Computed values

crystal; symmetry; functional; E_form [eV/atom]; experimental value
tetragonal MgBeSn2P4; #82; r2SCAN+rVV10; -0.3; -
wurtzite lithium chloride; -; r2SCAN+rVV10; -2.1; LiCl (Fm-3m): formation enthalpy -408.6 kJ/mol (298 K)